Calculated properties

- CaHgFeF6 (calcium mercury iron fluoride) (space group P-31c): r²SCAN largest local magnetic moment (spin contribution) 4.260 μ_B
- KLaTi2O6 (space group Amm2), +1% uniaxial strain along [001]: GGA-PBE ε(0) 152.7
- V7PbO12 (vanadium lead oxide) (space group C2/m): PBE+U formation energy per atom -2.30 eV atom⁻¹
- TaSi2C3 (space group P3m1): PET-MAD-S 1.6 (machine-learned potential) formation energy per atom -0.17 eV atom⁻¹
- ScSi2VO8 (space group I-4m2): mBJ (remark: doubtful) CBM effective mass 4.55 m_e
- Tl2FBr (space group P4/mmm): r2SCAN+rVV10 computed band gap Eg 1.47 eV
- Pt2SiGe (space group Pmc21): r²SCAN (remark: doubtful: it includes the strain energy of another functional's geometry) formation energy per atom -0.56 eV atom⁻¹
- rock-salt LiCl (space group Fm-3m): revPBE bulk modulus K 28 GPa [measured: bulk modulus 29.8 GPa (rocksalt, 298 K, isothermal, from compiled compressibilities)]
- NaZnCO3F (space group P-6m2), at 2 GPa: r²SCAN volume per atom 10.9 A^3/atom
- SnReO5 (tin rhenium oxide) (space group Amm2): PET-OMat-S (machine-learned potential) volume per atom 14.3 A^3/atom
- Hg8S5Se3 (space group P3m1), +1.6% strain applied along the [0001] axis: GGA-PBE computed band gap Eg 0.00 eV
- BiSnSbS4, freestanding sheet: HSEsol (remark: doubtful) ionization energy 6.17 eV
- intermetallic Mo2Co (space group Fm-3m): GGA-PBE density of electronic states g(E) within roughly 0.2 eV on either side of the Fermi level 1.275 states/eV per atom
- RuCu2 (space group Fm-3m): r²SCAN formation energy per atom 0.86 eV atom⁻¹
- HfTi2V2N5 (space group Immm), +3% shear strain between [100] and [001]: SevenNet-l3i5 (machine-learned potential) E_strain 3.726 meV per atom, τ 4.085 GPa
- TaTi3Si2Ge2 (space group Pmmm): GGA-PBE volume per atom 15.8 A^3/atom
- cubic rubidium sulphide: GW (G0W0@PBE) computed Eg (direct) 4.050 eV
- K3NaLi4S4 (space group P-43m), on the lattice of NaAg3Li4S4: GGA-PBE computed Eg (direct) 3.758 eV
- CoFeN2 (cobalt iron nitride) (space group P-4m2): PET-OMat-S (machine-learned potential) GH 48.46 GPa, Young's modulus E in the Hill approximation 136.8 GPa, elastic modulus C11 337.1 GPa, elastic modulus C12 207.4 GPa, elastic modulus C13 233.6 GPa, elastic modulus C33 306.4 GPa
- CaZn2Si2 (space group Imm2): GGA-PBE density 4.086 g/cm3, average nearest-neighbor distance 2.606 Å, lattice constant a 4.088 Å, lattice parameter b 4.368 Å, length of lattice vector c 10.33 Å, mean distance between the calcium site and the 16 closest atoms 3.282 Å
- HfWO4 (hafnium tungsten oxide) (space group Pc): PET-OMat-S (machine-learned potential) GH 100.0 GPa, Young's modulus E in the Hill approximation 260.7 GPa, νH 0.303, polycrystalline longitudinal sound velocity 5.913 km s⁻¹, polycrystalline transverse sound velocity 3.143 km s⁻¹, Debye temperature from elastic wave velocities 461.2 K
- α-cristobalite silicon dioxide, biaxial ε∥ = +1.2%, (001) plane: non-SCC DFTB (tight binding) E_strain 0.848 meV per atom, mean in-plane stress (negative in compression) 0.833 GPa
- Nb2CN (space group P4/mmm): DFT-LDA density of electronic states g(E) within roughly 0.4 eV on either side of the Fermi level 0.412 states/eV per atom
- ReSeTe (space group P-3m1): PBE+D3(BJ) volume per atom 21.4 A^3/atom
- Sn2F3I (space group Cmcm), under uniaxial strain of +1% in the [100] direction, other dimensions fixed: GGA-PBEsol CBM effective mass 0.39 m_e
- intermetallic Co5PdNi (space group Cm), biaxial ε∥ = +2%, (001) plane: BLYP density of electronic states g(E) within roughly 0.2 eV on either side of the Fermi level 1.154 states/eV per atom, spin polarization near EF -74.59 %, largest local magnetic moment (spin contribution) 1.742 μ_B
- Mg2AsI (space group R3m): r2SCAN+D3(BJ) (remark: doubtful) directional harmonic mean hole mass ⟨1/mh*⟩⁻¹ 0.411 m_e
- NbW2Mo3 (space group C2/m): PET-MAD-S 1.6 (machine-learned potential) bulk modulus K 189 GPa
- B2 cobalt aluminide: GGA-PBEsol formation energy per atom -0.63 eV atom⁻¹ [measured: formation enthalpy -26.4 kcal/mol (298 K)]
- SnGeO2 (space group P4/nmm), biaxial ε∥ = +1.5%, (001) plane: DFT-LDA computed Eg (direct) 1.868 eV
- dibarium silicide (space group Fm-3m), biaxial ε∥ = -0.75%, (001) plane: GGA-PBE volume per atom 42.3 A^3/atom
- Zn3InAlO6 (zinc indium aluminum oxide) (space group R3m): LAK computed band gap Eg 1.97 eV